| formula | symmetry | case | method | remark | result |
|---|---|---|---|---|---|
| CoYO3 | Pnma | F-on-O substitution, defect on 8d at 0.2, 0.55, 0.69, atomic chemical potentials from the phases the material would decompose to | r2SCAN with HSE06 band edges | - | ΔEf(q = +1) with the Fermi energy at the VBM -0.74 eV |
| GaYF6 | Fm-3m | (100) face, F-terminated, with YGaF4 beneath | r2SCAN meta-GGA | - | ESS − EV (filled surface states) 1.69 eV; mean tensile surface stress (τ11 + τ22)/2 0.1 N/m |
| InAlP2 | I-42d | Mg on Al's site, in the growth that favours it most | r2SCAN with HSE06 band edges | - | midgap formation energy 0.51 eV |
| Be2GeSiAs4 | I-4 | (001) face, terminated by half a plane of As, with BeSi beneath, from the bulk band edges | r2SCAN meta-GGA | - | E_vac − E_VBM 5.52 eV |
| MoVAlO7 | Pnma | (010) face, terminated by half a plane of O, with half a plane of O, AlVMoO3, 2 O, 2 O and AlVMoO3 beneath, from the bulk band edges | HSE06 hybrid DFT | - | CBM depth below vacuum 5.78 eV |
| Sr2YAg5S6 | C2/m | Sr vacancy | HSE06 hybrid DFT | further charges may be stable | trap level Et − Ev (0/-2) 0.34 eV; trap depth Ec − Et (0/-2) 1.95 eV |
| RhYSr3O6 | R-3c | neutral Y vacancy, in the yttrium-rich limit | r2SCAN meta-GGA | - | unrelaxed defect formation energy 11.36 eV; ΔM_net 3 μ_B |
| In3P2O8 | I-43d | self-trapped electron polaron | r2SCAN meta-GGA | - | polaron stabilization energy 0.73 eV; depth of the level below the bottom of the conduction band 1.77 eV; lattice distortion energy 1.04 eV |
| Ca5P8 | C2/m | Si-on-P substitution, 4i Wyckoff site with reduced coordinates (0.45, 0, 0.34) | HSE06 hybrid DFT | further charges may be stable | trap level Et − Ev (+1/-1) 0.11 eV; trap depth Ec − Et (+1/-1) 1.78 eV |
| La4B2CI5 | C2/m | (100) face, terminated by 2 I, with LaI2 beneath | r2SCAN+rVV10 | - | workfunction 3.16 eV |
| B3 BeS | - | Be vacancy | r2SCAN with HSE06 band edges | - | N_unpaired (q = -1) 1; N_unpaired (q = -2) 0.00 |
| ReBa2NaO6 | Fm-3m | (100) face, terminated by half a plane of Ba, with O beneath, from the bulk band edges | HSE06 hybrid DFT | - | CBM depth below vacuum 1.60 eV |
| NaYO2 | C2/c | (001) surface, ending in O over NaY | r2SCAN meta-GGA | - | surface energy γ 0.83 J m⁻² |
| LaAs2 | P2_1/c | Sn-on-As substitution, 4e site (0.28, 0.62, 0.45) | r2SCAN+rVV10 with HSE06 band edges | - | trap level Et − Ev (0/-1) 0.16 eV; trap depth Ec − Et (0/-1) 0.24 eV |
| diamond cubic Si | Fd-3m | C on Si's site next to a vacancy of Si | r2SCAN meta-GGA | - | E_rel (lowest found at r = 3.85 Å, q = 0, zero at the nearest pair) 0.29 eV; E_rel (lowest found at r = 4.52 Å, q = 0, zero at the nearest pair) 0.43 eV; E_rel (lowest found at r = 5.45 Å, q = 0, zero at the nearest pair) 0.47 eV |
| AsSe2 | C2/m | Se vacancy, site 4i at 0.47 0 0.17, in the growth that favours it most | r2SCAN+rVV10 with HSE06 band edges | further charges may be stable; By its imaginary polar vibration the perfect crystal would distort at 0 K, and these numbers are for the undistorted form | midgap formation energy 0.04 eV |